MnRh2Ga (Fm-3m), (110) surface, 6.3 Å film | DFT-HSE06 (remark: doubtful) | spin polarisation near the Fermi level -15.22 %
Fe$_6$MgP$_4$ (P-6m2, #187), O atom occupying a P lattice site (6-fold site), 1 in every 12 substituted | vdW-DF-C09 (remark: doubtful: the result may owe much to the strain of another method's geometry) | spin polarisation near the Fermi level -38.05 %
inverse Heusler Mn2CoGe (F-43m), (110) surface, 8.0 Å film | vdW-DF-cx (remark: doubtful: the run may have ended in a false, metastable or unconverged electronic or spin state) | spin polarisation near the Fermi level -2.23 %
Al$_2$CoHf (P4/mmm, #123), Zr atom occupying a Hf lattice site, 1 in every 8 substituted | HSE12s (remark: doubtful) | spin polarisation near the Fermi level -9.93 % | net spin moment of the cell 14.65 μB
Heusler TiCo2Al (Fm-3m) | HLE17 (remark: doubtful: the average over energy may be far from the value at the Fermi level itself, and can even change the other way) | spin polarisation near the Fermi level 75.97 %
Ti5CrRh4 (P4/mmm), (110) surface, 6.3 Å film | DFT-PBEsol | spin polarisation near the Fermi level -7.87 % | largest spin moment on one atom 2.367 μB
TiAu5Zn4 (P4/mmm) | DFT-r2SCAN | spin polarisation near the Fermi level 11.77 %
Al$_8$Rh$_2$Fe, thin film exposing the (001) face, ≈11-Å-thick layer with the outermost Al substituted by Ga, indices in the ordered crystal's lattice basis | HISS (remark: doubtful) | spin polarisation near the Fermi level 7.85 %
(0001)-oriented cobalt surface (R-3m, #166), film 14.7 angstroms in thickness | DFT-PBEsol (remark: doubtful) | spin polarisation near the Fermi level -69.96 %
Co$_4$TaZr (F-43m, #216) | DFT-HSE06 | spin polarisation near the Fermi level -7.21 % | largest spin moment on one atom 1.456 μB
FeCo2Ni2 (R3m), (11-20) surface, 3.7 Å film | DFT-r2SCAN (remark: doubtful) | spin polarisation near the Fermi level -63.01 %
VTi$_2$Zr$_2$N$_5$ (R3m, #160), C atom occupying a N lattice site (next to 3 V and 3 Zr), 1 in every 20 substituted | DFT-PBEsol (remark: doubtful: the cells may be in different spin or electronic states, so their differences needn't come from the stated change) | spin polarisation near the Fermi level 1.34 % | net spin moment of the cell 0.124 μB | largest spin moment on one atom 0.524 μB
Pd$_2$LaF$_8$ (C2/m, #12), Ni atom occupying a Pd lattice site, 1 in every 6 substituted | DFT-r2SCAN (remark: doubtful) | spin polarisation near the Fermi level -42.79 % | net spin moment of the cell 1 μB
güggenite (Cu$_2$MgO$_3$), Ir atom occupying a Mg lattice site, 1 in every 8 substituted | DFT-r2SCAN | spin polarisation near the Fermi level -7.47 %
CrAl (P4/nmm), neutral Cr vacancy, 32-atom cell | LAK (remark: doubtful) | spin polarisation near the Fermi level -4.73 % | net spin moment of the cell 2.634 μB | largest spin moment on one atom 2.628 μB
Au$_2$Pd$_9$Mn (P4/mmm, #123) | WC (remark: doubtful) | spin polarisation near the Fermi level 2.61 %